r2SCAN predicts that ordered SrMg1.5Zn0.5Sn2 (#115) has a ρλ along the worst axis of 409 ×10⁻¹⁶ Ω m². r2SCAN predicts that ordered W0.5Mo0.5O3 (#160) has an electric field gradient V_zz at W of 14.1 ×10²¹ V/m², a (V_xx − V_yy)/V_zz at the W site of 0.00, an electric field gradient V_zz at Mo of 4.56 ×10²¹ V/m², a (V_xx − V_yy)/V_zz at the Mo site of 0.00, a modulus of the molybdenum nuclear quadrupole coupling e²Qq/h of 2.42 MHz and a highest NQR transition frequency for Mo of 0.727 MHz. r2SCAN predicts that CaIrAl4 (#51) has an average volume of calcium atoms by Bader partitioning of 14.1 Å3, an average volume of iridium atoms by Bader partitioning of 41.7 Å3 and an average volume of aluminum atoms by Bader partitioning of 14.0 Å3. r2SCAN+rVV10 gives Ag2SnCl4 (#141) a nearest-neighbour bond length d(Ag–Cl) of 2.64 Å and a nearest-neighbour bond length d(Sn–Cl) of 2.82 Å. r2SCAN+SOC gives Li2PdF4 (P21/c) a band gap E_g including spin-orbit coupling (r2SCAN) of 1.07 eV. r2SCAN gives Ti6Si2P (#189) a small-sphere absorption in water over the 400–700 nm range of 15 μm²/μm³ and a small-sphere absorption in water over the 700–1350 nm range of 3.8 μm²/μm³. r2SCAN gives Pt3Bi4 (#12) an absorptive part of the interband relative permittivity at 0.5 eV of 79, an absorptive part of the interband relative permittivity at 0.75 eV of 69, an absorptive part of the interband relative permittivity at 1 eV of 61, an absorptive part of the interband relative permittivity at 1.25 eV of 43, an absorptive part of the interband relative permittivity at 1.5 eV of 31 and an absorptive part of the interband relative permittivity at 2 eV of 21. r2SCAN+rVV10 predicts that PtRhTe6 (R-3) has an absorptive part of the interband relative permittivity at 0.5 eV of 50, an absorptive part of the interband relative permittivity at 0.75 eV of 39, an absorptive part of the interband relative permittivity at 1 eV of 44, an absorptive part of the interband relative permittivity at 1.25 eV of 39, an absorptive part of the interband relative permittivity at 1.5 eV of 34 and an absorptive part of the interband relative permittivity at 2 eV of 30. r2SCAN predicts that YPdPt2 (#123) has a nearest-neighbour Pt–Pt distance of 2.87 Å and a nearest-neighbour bond length d(Y–Pd) of 2.87 Å. r2SCAN gives V4GeC2 (#166) a DOS(E_F) of 0.63 per eV per atom. r2SCAN predicts that YPdGa4 (#63) has a second-order elastic constant C44 of 39.9 GPa, a second-order elastic constant C55 of 55.5 GPa and a second-order elastic constant C66 of 35.8 GPa. r2SCAN gives Nb2MoCr (Imma) a nearest-neighbour bond length d(Nb–Cr) of 2.64 Å and a nearest-neighbour Mo–Mo distance of 2.72 Å.